Computed values

With HSE06, we obtain for the N–S complex (N_{C}–S_{C}) in diamond (carbon) (in its lowest form at each charge) a change in formation energy at a hydrostatic volume change of -1.5% (charge +1, Fermi level at the valence band top) of 408 meV, a change in formation energy at a hydrostatic volume change of +1.5% (charge +1, Fermi level at the valence band top) of -398 meV, a change in formation energy at -2% biaxial strain in the (001) plane in the most favourable orientation (charge +1, Fermi level at the valence band top) of 1064 meV, a change in formation energy at +2% biaxial strain in the (001) plane in the most favourable orientation (charge +1, Fermi level at the valence band top) of -716 meV, a change in formation energy at -1% strain under uniaxial stress along [110] in the most favourable orientation (charge +1, Fermi level at the valence band top) of 178 meV and a change in formation energy at +1% strain under uniaxial stress along [110] in the most favourable orientation (charge +1, Fermi level at the valence band top) of -291 meV.
With HSE06, we obtain for Al on La's site next to N on O's site in hexagonal La2O3 [P-3m1] (in its lowest form at each charge) (remark: the supercell may bias an open shell's anisotropy; not checked against measurements) a change in formation energy at a hydrostatic volume change of -1.5% (charge +4, Fermi level at the valence band top) of 115 meV, a change in formation energy at a hydrostatic volume change of +1.5% (charge +4, Fermi level at the valence band top) of -132 meV, a change in formation energy at -2% biaxial strain in the (001) plane (charge +4, Fermi level at the valence band top) of 291 meV, a change in formation energy at +2% biaxial strain in the (001) plane (charge +4, Fermi level at the valence band top) of -10 meV, a change in formation energy at -1% strain under uniaxial stress along [100] in the most favourable orientation (charge +4, Fermi level at the valence band top) of 122 meV and a change in formation energy at +1% strain under uniaxial stress along [100] in the most favourable orientation (charge +4, Fermi level at the valence band top) of 11 meV.
Calculations on the Fe interstitial (Fe_{i}) in GaAs (gallium monoarsenide) (in its lowest form at each charge) with HSE06 yield a change in formation energy at a hydrostatic volume change of -1.5% (charge +2, Fermi level at the valence band top) of 116 meV, a change in formation energy at a hydrostatic volume change of +1.5% (charge +2, Fermi level at the valence band top) of -111 meV, a change in formation energy at -2% biaxial strain in the (001) plane in the most favourable orientation (charge +2, Fermi level at the valence band top) of 328 meV, a change in formation energy at +2% biaxial strain in the (001) plane in the most favourable orientation (charge +2, Fermi level at the valence band top) of 100 meV, a change in formation energy at -1% strain under uniaxial stress along [110] in the most favourable orientation (charge +2, Fermi level at the valence band top) of 158 meV and a change in formation energy at +1% strain under uniaxial stress along [110] in the most favourable orientation (charge +2, Fermi level at the valence band top) of 22 meV.
With HSE06, we obtain for the C–Nb complex (C_{O}–Nb_{Zr}) in m-zirconium(IV) oxide (in its lowest form at each charge) (remark: the supercell may bias an open shell's anisotropy; not checked against measurements) a change in formation energy at a hydrostatic volume change of -1.5% (charge -2, Fermi level at the valence band top) of 106 meV, a change in formation energy at a hydrostatic volume change of +1.5% (charge -2, Fermi level at the valence band top) of -60 meV, a change in formation energy at -2% biaxial strain in the (001) plane (charge -2, Fermi level at the valence band top) of 325 meV, a change in formation energy at +2% biaxial strain in the (001) plane (charge -2, Fermi level at the valence band top) of -205 meV, a change in formation energy at -1% strain under uniaxial stress along [100] (charge -2, Fermi level at the valence band top) of 102 meV and a change in formation energy at +1% strain under uniaxial stress along [100] (charge -2, Fermi level at the valence band top) of -96 meV.
Calculations on the C–vacancy complex (C_{Si}–V_{Si}) in 4H-carborundum (in its lowest form at each charge) with HSE06 (remark: the spin is unsure; not checked against measurements) yield a change in formation energy at a hydrostatic volume change of -1.5% (charge -1, Fermi level at the valence band top) of -164 meV, a change in formation energy at a hydrostatic volume change of +1.5% (charge -1, Fermi level at the valence band top) of 144 meV, a change in formation energy at -2% biaxial strain in the (001) plane (charge -1, Fermi level at the valence band top) of -571 meV, a change in formation energy at +2% biaxial strain in the (001) plane (charge -1, Fermi level at the valence band top) of 191 meV, a change in formation energy at -1% strain under uniaxial stress along [100] in the most favourable orientation (charge -1, Fermi level at the valence band top) of -160 meV and a change in formation energy at +1% strain under uniaxial stress along [100] in the most favourable orientation (charge -1, Fermi level at the valence band top) of 26 meV.
With HSE06, we obtain for the Zr–vacancy complex (Zr_{Si}–V_{Si}) in alpha-quartz silicon(IV) oxide [P3221] (in its lowest form at each charge) (remark: not checked against measurements) a change in formation energy at a hydrostatic volume change of -1.5% (charge 0) of 9 meV, a change in formation energy at a hydrostatic volume change of +1.5% (charge 0) of -10 meV, a change in formation energy at -2% biaxial strain in the (001) plane (charge 0) of 109 meV, a change in formation energy at +2% biaxial strain in the (001) plane (charge 0) of -143 meV, a change in formation energy at -1% strain under uniaxial stress along [100] in the most favourable orientation (charge 0) of 13 meV and a change in formation energy at +1% strain under uniaxial stress along [100] in the most favourable orientation (charge 0) of -61 meV.
With HSE06, we obtain for the B–Fe complex (B_{Ga}–Fe_{Ga}) in GaN (gallium mononitride) (in its lowest form at each charge) (remark: not checked against measurements) a change in formation energy at a hydrostatic volume change of -1.5% (charge 0) of -239 meV, a change in formation energy at a hydrostatic volume change of +1.5% (charge 0) of 229 meV, a change in formation energy at -2% biaxial strain in the (001) plane (charge 0) of -493 meV, a change in formation energy at +2% biaxial strain in the (001) plane (charge 0) of 427 meV, a change in formation energy at -1% strain under uniaxial stress along [100] in the most favourable orientation (charge 0) of -85 meV and a change in formation energy at +1% strain under uniaxial stress along [100] in the most favourable orientation (charge 0) of 67 meV.
With HSE06, we obtain for the C–La complex (C_{O}–La_{Hf}) in m-hafnium(IV) oxide (in its lowest form at each charge) (remark: the supercell may bias an open shell's anisotropy; not checked against measurements) a change in formation energy at a hydrostatic volume change of -1.5% (charge -2, Fermi level at the valence band top) of 413 meV, a change in formation energy at a hydrostatic volume change of +1.5% (charge -2, Fermi level at the valence band top) of -400 meV, a change in formation energy at -2% biaxial strain in the (001) plane (charge -2, Fermi level at the valence band top) of 863 meV, a change in formation energy at +2% biaxial strain in the (001) plane (charge -2, Fermi level at the valence band top) of -804 meV, a change in formation energy at -1% strain under uniaxial stress along [100] (charge -2, Fermi level at the valence band top) of 184 meV and a change in formation energy at +1% strain under uniaxial stress along [100] (charge -2, Fermi level at the valence band top) of -189 meV.
With HSE06, we obtain for the S–Zn complex (S_{As}–Zn_{Ga}) in CuAu-I ordered InGaAs2 (an ordered alloy, in its lowest form at each charge) (remark: not checked against measurements) a change in formation energy at a hydrostatic volume change of -1.5% (charge 0) of -27 meV, a change in formation energy at a hydrostatic volume change of +1.5% (charge 0) of 24 meV, a change in formation energy at -2% biaxial strain in the (001) plane (charge 0) of -27 meV, a change in formation energy at +2% biaxial strain in the (001) plane (charge 0) of 8 meV, a change in formation energy at -1% strain under uniaxial stress along [100] of the tetragonal cell in the most favourable orientation (charge 0) of -10 meV and a change in formation energy at +1% strain under uniaxial stress along [100] of the tetragonal cell in the most favourable orientation (charge 0) of -2 meV.
With HSE06, we obtain for the La–Y complex (La_{Al}–Y_{Al}) in sapphire (aluminum(III) oxide) (in its lowest form at each charge) (remark: the supercell may bias an open shell's anisotropy; not checked against measurements) a change in formation energy at a hydrostatic volume change of -1.5% (charge +2, Fermi level at the valence band top) of 752 meV, a change in formation energy at a hydrostatic volume change of +1.5% (charge +2, Fermi level at the valence band top) of -740 meV, a change in formation energy at -2% biaxial strain in the (001) plane (charge +2, Fermi level at the valence band top) of 2137 meV, a change in formation energy at +2% biaxial strain in the (001) plane (charge +2, Fermi level at the valence band top) of -1613 meV, a change in formation energy at -1% strain under uniaxial stress along [100] in the most favourable orientation (charge +2, Fermi level at the valence band top) of 316 meV and a change in formation energy at +1% strain under uniaxial stress along [100] in the most favourable orientation (charge +2, Fermi level at the valence band top) of -321 meV.
Calculations on the F–Ga complex (F_{O}–Ga_{Ge}) in rutile germanium(IV) oxide [P42/mnm] (in its lowest form at each charge) with HSE06 (remark: not checked against measurements) yield a change in formation energy at a hydrostatic volume change of -1.5% (charge 0) of 88 meV, a change in formation energy at a hydrostatic volume change of +1.5% (charge 0) of -88 meV, a change in formation energy at -2% biaxial strain in the (001) plane (charge 0) of 140 meV, a change in formation energy at +2% biaxial strain in the (001) plane (charge 0) of -152 meV, a change in formation energy at -1% strain under uniaxial stress along [100] (charge 0) of 19 meV and a change in formation energy at +1% strain under uniaxial stress along [100] (charge 0) of -21 meV.
Calculations on Hg incorporated on the Sn sublattice (Hg_{Sn}) in rutile tin(IV) oxide (in its lowest form at each charge) with HSE06 (remark: the supercell may bias an open shell's anisotropy; not checked against measurements) yield a change in formation energy at a hydrostatic volume change of -1.5% (charge -1, Fermi level at the valence band top) of 147 meV, a change in formation energy at a hydrostatic volume change of +1.5% (charge -1, Fermi level at the valence band top) of -148 meV, a change in formation energy at -2% biaxial strain in the (001) plane (charge -1, Fermi level at the valence band top) of 130 meV, a change in formation energy at -1% strain under uniaxial stress along [100] (charge -1, Fermi level at the valence band top) of 16 meV and a change in formation energy at +1% strain under uniaxial stress along [100] (charge -1, Fermi level at the valence band top) of -16 meV.